DFT results

formula & space group & theory & remark & formation energy [eV per atom] \\
\hline
Cs$_3$H$_2$F & Immm & r2SCAN+D3(BJ) & - & -1.16 \\
TaNbAsP & Cm & BEEF-vdW & - & -0.75 \\
CrMoPd$_8$ & P4/m & PBEsol & not the ground state & -0.08 \\
LiAgAl$_2$Se$_3$Te & P1 & N12 & doubtful: it includes the strain energy of another functional's geometry & -0.64 \\